Calculations on gaseous SnF4(NCMe) (name: (acetonitrile)tetrafluorotin) with ωB97M-V//ωB97X-D3(BJ) yield a proportion of Sn 5s character in the extra electron's orbital at the fragmented anion geometry of 43 %, a proportion of F 2p character in the extra electron's orbital at the fragmented anion geometry of 33 %, a proportion of Sn 5p character in the extra electron's orbital at the fragmented anion geometry of 18 %, an excess-electron orbital weight outside the occupied shells of the isolated atoms (dissociated anion) of 4 % and an RMS orbital radius r_rms of the additional electron in the fragmented negative ion of 1.8 Å.